Crystal & System & Functional & Intrinsic atomic orbital charge on Ce [e] & Intrinsic atomic orbital charge on the 8-hydroxyquinolinate ligand [e] & Mean intrinsic atomic orbital charge per water ligand [e] & Intrinsic atomic orbital charge on the most positive H [e] & Spin population on Ce \\
\hline
aqueous [Ce(C9H6NO)(H2O)6]²⁺ & square antiprismatic, doublet, ligand bound by 1 phenolic O and 1 ring N; ligand, in any protonation state: 8-hydroxyquinolinate & ωB97M-V/SMD//B3LYP-D4 with no outer waters & 1.47 & -0.43 & 0.16 & 0.429 & 1.01 \\